Computed values

Compound, Case, Functional, Remark, Result
bare W(110), "reaction Ru(EtCp)2 → Ru(EtCp)* + EtCp* (Ru(EtCp)2 = bis(ethylcyclopentadienyl)ruthenium) at a full inhibitor layer of butanethiol (bound by BuSH → C4H9S* + ½ H2; 6.1 per nm²), less one molecule per cell,, 1.48 nm² cell", optB88-vdW//r2SCAN+rVV10, "not checked against measurements; a structure isn't fully relaxed; from a constrained structure, not a true saddle; the reference layer relaxed to a lower form", "saddle-point energy relative to the isolated reactants 4.49 eV; barrier height measured from the adsorbed state 5.29 eV; shift of the transition-state energy by the inhibitor, inhibited less uninhibited surface, each at its best site 7.26 eV"
bare ruthenium(0001), "reaction Ru(tmm)(CO)3 → C7H5O3Ru* + H* (by C-H scission; Ru(tmm)(CO)3 = tricarbonyl(trimethylenemethane)ruthenium) at a full inhibitor layer of 1-octanethiol (bound by OctSH → C8H17S* + ½ H2; 5.7 per nm²), less one molecule per cell,, 1.57 nm² cell", r2SCAN+rVV10, "not checked against measurements; a higher saddle may lie on the way; the inhibitors move aside, over an unknown barrier; the reference layer relaxed to a lower form; the top may be a constrained point on the way into the layer", "saddle-point energy relative to the isolated reactants 1.09 eV; shift of the transition-state energy by the inhibitor, inhibited less uninhibited surface, each at its best site 4.72 eV"
amorphous HfO2 with 6.7×10¹⁴ OH/cm², "reaction HfCl4 → HfCl3* + Cl* at a full inhibitor layer of isopropanol (bound by iPrOH + OH* → C3H7O* + H2O; 5.0 per nm²), 1.19 nm² cell", HSE06-D3(BJ)//r2SCAN+rVV10, "not checked against measurements; from a constrained structure, not a true saddle; one patch of a glass that a learned potential made", "saddle-point energy relative to the isolated reactants 0.61 eV; barrier height measured from the adsorbed state 1.19 eV; shift of the transition-state energy by the inhibitor, inhibited less uninhibited surface, each at its best site 2.98 eV"
amorphous Al2O3 with 7.2×10¹⁴ OH/cm², "reaction O-H* + AlMe2(OiPr) → O-AlMe2* + iPrOH (AlMe2(OiPr) = isopropoxodimethylaluminium) at a full inhibitor layer of (dimethylamino)trimethylsilane (bound by SiMe3(NMe2) + H* → SiC3H9* + C2H7N; 2.7 per nm²), 1.11 nm² cell", optB88-vdW//r2SCAN+rVV10, not checked against measurements; one patch of a glass that a learned potential made; the slab has a lower form; the top may be a constrained point on the way into the layer, saddle-point energy relative to the isolated reactants -0.33 eV; barrier height measured from the adsorbed state 1.03 eV